r2SCAN meta-GGA run on Mn in hcp Ru at the symmetric tilt grain boundary with boundary plane (11-21) and rotation axis [1-100], replacing ruthenium 3.2 Å from the grain-boundary plane, one solute atom for every 0.84 nm² (remark: this method missed its lab check) finished: segregation energy relative to a substitutional site in bulk Ru (negative = favorable segregation) = -0.07 eV